Calculated properties

crystal	space group	method	remark	result
InBaSr$_{2}$	P4mm	HSE06	without LO-TO splitting	highest zone-center phonon frequency 97 cm⁻¹
half-Heusler NiTiSb	-	LDA	-	density of states within about 0.2 eV of the Fermi level 1.159 states/eV per atom; mean Fermi velocity 2.453 10⁵ m/s